RbSc2SbS5 (space group C2/m) by r2SCAN+rVV10 → magnetic moment 0.00 μB per atom
U3Co2Ga3 (space group Cmcm) by r²SCAN → largest atomic moment 2.47 μB, magnetisation 0.48 T, size of the spin polarisation at Fermi level 30 %
FeHfO3 (space group R-3) by GGA-PBE → volume 11.9 Å³ per atom
Cu2Ni3O5 (space group C2/m) by PBE+U → formation energy -0.98 eV per atom